Simulation summary

Calculations on monoclinic ordered Ga0.5Al0.5As (space group Cm, no. 8) (-0.8% uniaxial deformation along [100]) with LDA yield an electron effective mass m* of 0.06 mₑ.

Calculations on orthorhombic ordered SrHf0.5Ti0.5O3 (space group Amm2, no. 38) ((010)-plane biaxial strain: -0.8%) with PBE yield an electron effective mass m* of 1.83 mₑ.

With GFN1-xTB (tight binding), we obtain for 10H-SiC (space group P3m1, no. 156) (+2.4% uniaxial deformation along [1-100]) an electron effective mass m* of 0.61 mₑ. Measurements on unstrained SiC (α, P63mc) find an electron mass of 0.6 m_e (averaged effective mass).

With vdW-DF, we obtain for tetragonal Sn2LaKO6 (space group P4/mmm, no. 123) an electron effective mass m* of 0.22 mₑ.

With PBEsol, we obtain for a sheet of ordered BiScSe0.5Te2.5 an electron effective mass m* of 0.17 mₑ.

With r2SCAN, we obtain for tetragonal ordered InP0.5As0.5 (space group P-4m2, no. 115) an electron effective mass m* of 0.04 mₑ.

With SCAN, we obtain for trigonal Zn2HgS3 (space group P3m1, no. 156) an electron effective mass m* of 0.14 mₑ.

With PBEsol, we obtain for monoclinic ordered Ga1.5Al0.5BN3 (space group Cm, no. 8) (pressurized to 4 GPa) an electron effective mass m* of 0.41 mₑ.

Calculations on CaMg2Sb2 (space group P-3m1) with PBE+D3 yield an electron effective mass m* of 0.27 mₑ.

Calculations on CsPbI3 (space group Pm-3m) (on the lattice of CsPbBr3) with LDA (VWN) yield an electron effective mass m* of 0.07 mₑ.

Calculations on monoclinic La4N3F3 (space group P2/m, no. 10) (biaxially strained by -4.5% in the (001) plane, cell otherwise fixed) with PBE yield an electron effective mass m* of 0.67 mₑ.

With LDA, we obtain for rhombohedral Hf3SSe5 (space group R3, no. 146) ((0001)-plane biaxial strain: +1%) an electron effective mass m* of 0.50 mₑ.

Calculations on orthorhombic ordered YIn1.5Al0.5N3 (space group Amm2, no. 38) with r2SCAN yield an electron effective mass m* of 0.15 mₑ.

Calculations on SrCaHf2O6 (space group P4/mmm) with PBEsol yield an electron effective mass m* of 0.48 mₑ.

With mBJ, we obtain for trigonal Ti2HfSr3O9 (space group P-3m1, no. 164) an electron effective mass m* of 0.88 mₑ.

Calculations on trigonal Ga2CdSiO6 (space group P-3m1, no. 164) with PBE+D3(BJ) yield an electron effective mass m* of 0.24 mₑ.

Calculations on orthorhombic SbTaF8 (space group Cmmm, no. 65) with PBE+D3(BJ) (remark: doubtful) yield an electron effective mass m* of 1.26 mₑ.

Calculations on Pb2InNbO6 (space group P4/mmm) with PBEsol (remark: doubtful) yield an electron effective mass m* of 0.41 mₑ.

With PBEsol, we obtain for YSc2Ga2N5 (space group Immm) an electron effective mass m* of 0.35 mₑ.

With PBE, we obtain for rhombohedral BiLiO3 (space group R-3c, no. 167) an electron effective mass m* of 0.40 mₑ.

Calculations on rhombohedral HfLi8O6 (space group R-3, no. 148) ((0001)-plane biaxial strain: -1%) with PBE (remark: doubtful) yield an electron effective mass m* of 1.57 mₑ.

Calculations on monoclinic TaSbO5 (space group P2/m, no. 10) with PBEsol yield an electron effective mass m* of 0.29 mₑ.

With rVV10, we obtain for tetragonal ordered AlAs0.5Sb0.5 (space group P-4m2, no. 115) (uniaxial strain ∥ [100]: -3%, transverse dimensions constant) an electron effective mass m* of 0.15 mₑ.

With rVV10, we obtain for monoclinic Sn5CdS6 (space group Pm, no. 6) ((010)-plane biaxial strain: +1.5%) an electron effective mass m* of 0.31 mₑ.